r2SCAN predicts that La3Ni13B2 (space group P6/mmm) has an atomic volume of 13.3 Å^3/atom.
r2SCAN gives trigonal KSbTeO6 (space group P-31c, trigonal) an atomic volume of 15.8 Å^3/atom.